First-principles data

At the r2SCAN meta-GGA level, a defect pair of Hf-site Sn and O-site S in monoclinic HfO2 (P21/c, monoclinic) (remark: S_O–Sn_Hf(+8) has rearranged away from the named sites; the host may rearrange around S_O–Sn_Hf(+8); S_O–Sn_Hf(+8) may not be converged; S_O(+8) may not be converged; a level of S_O–Sn_Hf may be missing) shows a pair binding energy (energy released on pairing) for S_O^8+ + Sn_Hf^0 -> (S_O-Sn_Hf)^8+ of -0.19 eV.